Simulation summary

| Crystal | Case | Theory | Remark | Result |
|---|---|---|---|---|
| gaseous SiBrI2 | name: bromodiiodosilyl radical | PBE0-D3(BJ)//ωB97X-D3(BJ) | not checked against measurements | vertical ionization potential 8.22 eV; vertical electron affinity (VEA) 2.21 eV; adiabatic electron affinity (AEA) 3.08 eV; anion VDE 3.60 eV |
| gaseous RuCl(NH2) | name: amidochlororuthenium | CCSD(T)//ωB97X-D3(BJ) | not checked against measurements | vertical ionization potential 8.80 eV; AIE 8.46 eV; vertical electron affinity (VEA) 1.87 eV; adiabatic electron affinity (AEA) 1.95 eV |
| gaseous Al(MeCp) | name: (methylcyclopentadienyl)aluminium | r²SCAN-D4//ωB97X-D3(BJ) | not checked against measurements | vertical ionization potential 7.56 eV; AIE 7.20 eV |
| gaseous SeCl2 | name: selenium dichloride | ωB97M-V//ωB97X-D3(BJ) | not checked against measurements | vertical ionization potential 9.35 eV; AIE 9.24 eV; vertical electron affinity (VEA) 0.66 eV; anion VDE 3.83 eV |
| gaseous SiHCl3 | name: trichlorosilane (TCS) | r²SCAN-D4//ωB97X-D3(BJ) | this method's mean absolute error is over its lab check's limit | vertical ionization potential 11.20 eV; adiabatic electron affinity (AEA) 0.63 eV |
| gaseous Si(O)HMe | name: hydrido(methyl)oxosilicon | B2GP-PLYP-D3(BJ)//ωB97X-D3(BJ) | not checked against measurements | vertical ionization potential 10.39 eV; adiabatic electron affinity (AEA) 0.47 eV; anion VDE 1.33 eV |
| gaseous AlHPh | name: hydrido(phenyl)aluminium | CCSD(T)//ωB97X-D3(BJ) | not checked against measurements | vertical ionization potential 7.30 eV; AIE 6.48 eV; vertical electron affinity (VEA) 0.87 eV; adiabatic electron affinity (AEA) 1.29 eV; anion VDE 1.59 eV |
| gaseous Ni(CO)3 | name: tricarbonylnickel | PBE0-D3(BJ)//ωB97X-D3(BJ) | not checked against measurements; the double hybrid and the other functionals disagree | vertical ionization potential 8.37 eV |
| gaseous Mo(NtBu)2(OH) | name: bis(tert-butylimido)(hydroxo)molybdenum | PBE0-D3(BJ)//ωB97X-D3(BJ) | not checked against measurements | vertical ionization potential 7.45 eV; AIE 6.94 eV; vertical electron affinity (VEA) 0.99 eV; adiabatic electron affinity (AEA) 1.19 eV; anion VDE 1.21 eV |
| gaseous HfOI2 | name: diiodooxohafnium | CCSD(T)//ωB97X-D3(BJ) | not checked against measurements | vertical ionization potential 9.94 eV; AIE 9.43 eV; adiabatic electron affinity (AEA) 2.29 eV |
| gaseous TaF5(OH2) | name: aquapentafluorotantalum | PBE0-D3(BJ)//ωB97X-D3(BJ) | not checked against measurements | vertical ionization potential 13.53 eV; adiabatic ionization energy (AIE) including structural rearrangement of the cation 11.65 eV; vertical electron affinity (VEA) 0.40 eV; adiabatic electron affinity (AEA) 0.61 eV; anion VDE 1.87 eV |
| gaseous RuMe4 | name: tetramethylruthenium | CCSD(T)//ωB97X-D3(BJ) | not checked against measurements | vertical ionization potential 7.55 eV; AIE 7.46 eV; adiabatic electron affinity (AEA) 0.37 eV; anion VDE 1.39 eV |
| gaseous MoH2F2 | name: difluorodihydridomolybdenum | ωB97M-V//ωB97X-D3(BJ) | not checked against measurements; a ground state's spin is unsure | vertical ionization potential 9.52 eV; adiabatic ionization energy (AIE) including structural rearrangement of the cation 8.88 eV; vertical electron affinity (VEA) 1.11 eV; adiabatic electron affinity (AEA) 1.41 eV; anion VDE 2.22 eV |
| gaseous BF3(PMe3) | name: trifluoro(trimethylphosphine)boron | B2GP-PLYP-D3(BJ)//ωB97X-D3(BJ) | not checked against measurements | vertical ionization potential 10.24 eV; adiabatic ionisation potential (AIP) for forming the cation as weakly bound fragments 8.22 eV |
| gaseous ScCl2(OEt) | name: dichloro(ethoxo)scandium | PBE0-D3(BJ)//ωB97X-D3(BJ) | not checked against measurements | vertical ionization potential 10.21 eV; AIE 9.65 eV; vertical electron affinity (VEA) 1.00 eV; adiabatic electron affinity (AEA) 1.23 eV; anion VDE 1.49 eV |
| gaseous GaF3(py) | name: trifluoro(pyridine)gallium | ωB97M-V//ωB97X-D3(BJ) | not checked against measurements | vertical ionization potential 11.05 eV; adiabatic ionisation potential (AIP) for forming the cation as weakly bound fragments 10.56 eV; vertical electron affinity (VEA) 0.74 eV; adiabatic electron affinity (AEA) 1.27 eV; anion VDE 1.60 eV |